First-principles data

HSE06 predicts that a substitutional Al impurity at the Si site (AlSi) in Y2SrSi3O10 [P-1] (2i site at (0.17, 0.86, 0.33)) (remark: further charges may be stable) has an acceptor ionization energy (−1/0) of 0.71 eV and a transition level ε(−1/0) measured down from the CBM of 6.11 eV.